{"formula": "Bi3AlO6", "sg": "Cmc21", "xc": "a search for surface states (r²SCAN)", "remark": "the crystal distorts in a learned potential", "computed reach of empty surface states into the gap [eV]": 0.06, "computed reach of filled surface states into the gap [eV]": 0.21, "computed part of the gap that surface states fill [eV]": 0.27}
{"formula": "HgGeN2", "sg": "Pna2_1", "xc": "a search for surface states (r²SCAN)", "remark": "may differ on a face or cut of like energy; a narrow gap among heavy atoms, without spin-orbit coupling", "computed reach of empty surface states into the gap [eV]": 0.00, "computed reach of filled surface states into the gap [eV]": 0.06, "computed part of the gap that surface states fill [eV]": 0.06}
{"formula": "AlY3O6", "sg": "Cmc2_1", "xc": "a search for surface states (r²SCAN)", "computed reach of empty surface states into the gap [eV]": 1.00, "computed reach of filled surface states into the gap [eV]": 0.10, "computed part of the gap that surface states fill [eV]": 1.10}
{"formula": "ordered Mg0.75Hg0.25O", "sg": "Pmn2_1", "xc": "a search for surface states (r²SCAN)", "computed reach of empty surface states into the gap [eV]": 0.00, "computed reach of filled surface states into the gap [eV]": 0.11, "computed part of the gap that surface states fill [eV]": 0.11}
{"formula": "hexagonal antiperovskite Ba3SbN", "sg": "P63/mmc", "xc": "a search for surface states (r²SCAN)", "computed reach of empty surface states into the gap [eV]": 0.06, "computed reach of filled surface states into the gap [eV]": 0.00, "computed part of the gap that surface states fill [eV]": 0.06}
{"formula": "SrLa2Sc2O7", "sg": "I4/mmm", "xc": "a search for surface states (r²SCAN)", "remark": "may differ on a face or cut of like energy", "computed reach of empty surface states into the gap [eV]": 0.00, "computed reach of filled surface states into the gap [eV]": 0.13, "computed part of the gap that surface states fill [eV]": 0.14}
{"formula": "OsSbSe", "sg": "P21/c", "xc": "a search for surface states (r²SCAN)", "remark": "may differ on a face or cut of like energy", "computed reach of empty surface states into the gap [eV]": 0.60, "computed reach of filled surface states into the gap [eV]": 0.30, "computed part of the gap that surface states fill [eV]": 0.90}
{"formula": "CdAg2GeTe2Se2", "sg": "C2", "xc": "a search for surface states (r²SCAN+rVV10)", "remark": "may differ on a face or cut of like energy; a narrow gap among heavy atoms, without spin-orbit coupling", "computed reach of empty surface states into the gap [eV]": 0.00, "computed reach of filled surface states into the gap [eV]": 0.00, "computed part of the gap that surface states fill [eV]": 0.00}